Simulation summary

amorphous Si2N2O, Cd_{Si} / HSE06 (remark: this method missed its lab check in oxides; a learned potential made the glass; only 2 of 6 sites gave a value) / spread (1σ) across sites of the vertical defect level above Ev for charge -2 to -1 0.04 eV